Computed values

formula; space group; system; functional; remark; result
YInSe₃; R3̄; point defect V_In (q = 0), 30 atoms per supercell; r2SCAN; -; "net spin magnetic moment per cell 3 Bohr magnetons; highest spin magnetic moment among all atomic sites 0.356 Bohr magnetons"
ZnInNO; Pmc2₁; point defect V_In (q = 0), 32 atoms per supercell; r²SCAN+D3(BJ); -; "net spin magnetic moment per cell 2.952 Bohr magnetons; highest spin magnetic moment among all atomic sites 0.763 Bohr magnetons"
VCoSi; R3̄m; point defect Mn_Co (next to 2 Si and 6 V), x_Mn = 12.5%; PBEsol; doubtful; "net spin magnetic moment per cell 0.146 Bohr magnetons; highest spin magnetic moment among all atomic sites 0.017 Bohr magnetons"
Na₃Ca₂TaO₆; Fddd; point defect V_Ca (q = 0), 24 atoms per supercell; r²SCAN+rVV10; -; "net spin magnetic moment per cell 2 Bohr magnetons; highest spin magnetic moment among all atomic sites 0.572 Bohr magnetons"
Ta3Nb4Fe; P4/mmm; neutral Ta vacancy (14-fold site), 32-atom cell; r²SCAN+rVV10; doubtful; net spin magnetic moment per cell 3.531 Bohr magnetons
Zr₃GeO₈; I4̄2m; point defect Er_Zr (4-fold site), 1-in-12 replacement; r2SCAN; -; "net spin magnetic moment per cell 4 Bohr magnetons; highest spin magnetic moment among all atomic sites 3.165 Bohr magnetons"
Sr₃Al₂MoO₉; P3̄m1; point defect V_O (q = 0) (next to 1 Al and 1 Mo), 45 atoms per supercell; r2SCAN; -; net spin magnetic moment per cell 2 Bohr magnetons
HgZn₃S₃Te; R3m; point defect V_S (q = 0) (site 1 of 3), 32 atoms per supercell; LDA; -; "net spin magnetic moment per cell 0.000 Bohr magnetons; highest spin magnetic moment among all atomic sites 0.000 Bohr magnetons"
chalcopyrite MgSiP₂; I4̄2d; point defect Sc_Mg, 1-in-16 replacement; r²SCAN+D3(BJ); doubtful: the moment doesn't fit the electron count, so bands are partly filled on this k-mesh; "net spin magnetic moment per cell 0.750 Bohr magnetons; highest spin magnetic moment among all atomic sites 0.333 Bohr magnetons"
Sr₂Mn₂OSe₂F₂; I4/mmm; point defect Bi_Se, 1-in-8 replacement; r2SCAN; doubtful; "net spin magnetic moment per cell 0.111 Bohr magnetons; highest spin magnetic moment among all atomic sites 4.109 Bohr magnetons"
ZrI2; -; neutral I vacancy (site 1 of 2) in a sheet, 36-atom cell; PBEsol; -; "net spin magnetic moment per cell 1 Bohr magnetons; highest spin magnetic moment among all atomic sites 0.237 Bohr magnetons"
beta-AgGaO₂; -; point defect Zn_Ga, 1-in-8 replacement; AM05; doubtful; "net spin magnetic moment per cell 0.000 Bohr magnetons; highest spin magnetic moment among all atomic sites 0.000 Bohr magnetons"
monoclinic Y₂O₃; C2/m; point defect Ta_Y (site 2 of 3), 1-in-18 replacement; PBEsol+SOC; -; "net spin magnetic moment per cell 1.972 Bohr magnetons; highest spin magnetic moment among all atomic sites 0.848 Bohr magnetons; largest orbital moment magnitude on any atom 0.117 Bohr magnetons"
Mg2GeO4; Fddd; neutral Mg vacancy, 28-atom cell; PBEsol; -; "net spin magnetic moment per cell 2 Bohr magnetons; highest spin magnetic moment among all atomic sites 0.230 Bohr magnetons"
Mn₂GeBr₆; C2/m; point defect Cr_Mn, 1-in-8 replacement; rVV10; doubtful: it relaxed to a cell whose proportions differ from the given one's by over 8%; "net spin magnetic moment per cell 39 Bohr magnetons; highest spin magnetic moment among all atomic sites 4.518 Bohr magnetons"
CaAl₂O₄; P2₁/m; point defect C_O (site 2 of 4), 1-in-32 replacement; r2SCAN; -; "net spin magnetic moment per cell 2 Bohr magnetons; highest spin magnetic moment among all atomic sites 1.033 Bohr magnetons"